Calculated properties

r2SCAN shifted to the HSE06 gap run on Sr2GdOsO6 [C2/m] finished: refractive index in the long-wavelength limit = 2.16, high-frequency relative permittivity = 4.66, real refractive index (589 nm) = 2.28, optical anisotropy Δn in the long-wavelength limit = 0.035, refractive-index anisotropy at 589 nm = 0.079, direct absorption onset at α = 1 μm⁻¹ = 2.87 eV
r2SCAN + spin-orbit coupling run on Li2SrGeS4 [I-42m] finished: SOC-induced valence-band spin splitting = 0.00 meV, spin splitting of the conduction band = 0.00 meV
r²SCAN run on K2Se2O7 [C2/c] finished: energy separation ΔE to the next valence band = 0.00 eV
r2SCAN+rVV10 shifted to the HSE06 gap run on Li2CaThCl8 [P-1] finished: refractive index in the long-wavelength limit = 1.69, high-frequency relative permittivity = 2.87, real refractive index (589 nm) = 1.72, optical anisotropy Δn in the long-wavelength limit = 0.040, refractive-index anisotropy at 589 nm = 0.044, Abbe number = 42
r2SCAN shifted to the HSE06 gap + spin-orbit coupling run on Bi4SnS7 [P-3m1] finished: refractive index in the long-wavelength limit = 4.14, high-frequency relative permittivity = 17.2, real refractive index (589 nm) = 4.73, optical anisotropy Δn in the long-wavelength limit = 0.338, refractive-index anisotropy at 589 nm = 0.137, direct absorption onset at α = 1 μm⁻¹ = 0.76 eV
r2SCAN+rVV10 run on Cs3TiS3 [P21/c] finished: Cs 5p electron count per atom (filled states) = 6.0, VBM-referenced center of mass of the occupied Cs 5p partial DOS = -10.22 eV, Ti 3d electron count per atom (filled states) = 2.8, VBM-referenced center of mass of the occupied Ti 3d partial DOS = -2.73 eV, S 3p electron count per atom (filled states) = 5.1, VBM-referenced center of mass of the occupied S 3p partial DOS = -3.43 eV
r²SCAN run on La2IrZn16 [R3m] finished: interband part of Im ε(ω) at a photon energy of 0.5 eV = 120, interband part of Im ε(ω) at a photon energy of 0.75 eV = 71, interband part of Im ε(ω) at a photon energy of 1 eV = 54, interband part of Im ε(ω) at a photon energy of 1.25 eV = 39, interband part of Im ε(ω) at a photon energy of 1.5 eV = 31, interband part of Im ε(ω) at a photon energy of 2 eV = 24
r²SCAN run on Zr3PdPt2In2Al [Amm2] finished: CIE 1976 lightness = 80, a* coordinate in CIELAB color space = -3, color parameter b* = 6, C*ab = 7
r²SCAN run on Sc3PtAg2 [Cmmm] finished: Fermi-level density of states g(EF) in the presence of SOC = 0.64 per eV per atom
r²SCAN run on Zr5CAs3 [P63/mcm] finished: formation energy per atom = -1.15 eV/atom
r²SCAN run on Ti12PdIn3 [P4/mmm] finished: In 5p electron count per atom (filled states) = 2.8, occupied In 5p band centre relative to EF = -2.47 eV
r²SCAN run on Sr2PdCuGa4 [Amm2] finished: reflectivity at 450 nm = 47 %, reflectivity at 550 nm = 46 %, reflectivity at 633 nm = 55 %, reflectivity at 650 nm = 57 %
r2SCAN+U run on Ba2VF8 [C2/m] finished: VBM offset between the two spin channels = 2.16 eV, opposite-spin conduction band edge above the CBM = 0.74 eV
r²SCAN run on La2YZn2Ga2 [R-3m] finished: interband part of Im ε(ω) at a photon energy of 3 eV = 12, interband part of Im ε(ω) at a photon energy of 5 eV = 9.0
r²SCAN run on Sr3Ag2In7 [R-3m] finished: formation energy per atom = -0.43 eV/atom
r²SCAN run on NbNi6Ge [P-6m2] finished: density of states at the Fermi energy = 0.35 per eV per atom
r²SCAN run on Ni2Cu8Zn [C2/m] finished: optical dielectric constant (real part, 633 nm) = -11, imaginary part of the dielectric function at 633 nm = 16
r2SCAN+rVV10 run on Rb2TlYCl6 [P21/c] finished: EFG tensor eigenvalue Vzz for Rb = -1.93 ×10²¹ V/m², (Vxx − Vyy)/Vzz at the Rb site = 0.77, Rb NQCC (absolute value) = 6.22 MHz, highest Rb NQR frequency = 3.40 MHz, EFG tensor eigenvalue Vzz for Tl = 3.67 ×10²¹ V/m², (Vxx − Vyy)/Vzz at the Tl site = 0.91
r²SCAN run on Na6H5F [C2/m] finished: first-neighbor distance r(Na–F) = 2.33 angstrom, first-neighbor distance r(Na–H) = 2.37 angstrom
r2SCAN+rVV10 run on CH6N6O5 [P-1] finished: mean Bader effective charge QB of C = 1.74 e, mean Bader effective charge QB of H = 0.52 e, mean Bader effective charge QB of O = -0.56 e, mean Bader effective charge QB of N = -0.35 e
r2SCAN shifted to the HSE06 gap run on BaGe7P12 [R-3] finished: refractive index in the long-wavelength limit = 3.35, high-frequency relative permittivity = 11.3, real refractive index (589 nm) = 4.07, optical anisotropy Δn in the long-wavelength limit = 0.181, refractive-index anisotropy at 589 nm = 0.412, direct absorption onset at α = 1 μm⁻¹ = 1.76 eV
r²SCAN run on SrBi2PtO6 [R3] finished: average electron effective mass = 0.96 m₀
r²SCAN run on Mg14ZnSi [P-6m2] finished: minimum Mg–Mg interatomic distance = 3.05 angstrom, first-neighbor distance r(Mg–Si) = 3.06 angstrom, first-neighbor distance r(Mg–Zn) = 3.08 angstrom
r²SCAN run on LaCoRhGa2 [P21/m] finished: largest sphere-integrated spin magnetic moment = 1.19 μB